MACE-MPA-0 (machine-learned potential) predicts that the trigonal CrTiHfN₃(11-20) surface (#156) (7.7 Å film) (remark: not the ground state) has an E_surf of 2.20 J/m².
r²SCAN predicts that the (100) surface of V4NiGa (Cmmm) (3.9 Å film) has an E_surf of 2.41 J/m².
r²SCAN gives the tetragonal TaRh₅Ga₄(110) surface (#123) (4.1 Å film) an electron work function of 4.64 eV.
HISS predicts that the hexagonal Sc₃ZnAl₃Ge₂(10-10) surface (#189) (11.7 Å film) (remark: doubtful: it includes the strain energy of another functional's geometry) has an E_surf of 1.18 J/m².
HISS+SOC predicts that the (100) surface of ZrPd2Cu (Pmmn) (6.8 Å film) has an electron work function of 4.13 eV.
r²SCAN predicts that Zn substituting for Ga in Rh7Ga (Fm-3m) (1 in 4) has a unit-cell parameter a of 7.595 angstrom, an average distance from the dopant site to its 12 nearest neighbors of 2.689 angstrom and a volumetric strain based on volume per atom of -0.104 %.
r2SCAN+SOC gives the tetragonal Y₄HfN₅(110) surface (#87) (16.0 Å film) a mean density of states in a window of roughly ±0.2 eV centred on EF of 0.234 states/eV per atom.
r²SCAN gives the orthorhombic MgNb₂S₄(100) surface (#58) (11.5 Å film) a ⟨dNN⟩ of 2.461 angstrom, a film thickness measured between the outermost atomic centers of 10.75 angstrom and a smallest interatomic separation of 2.415 angstrom.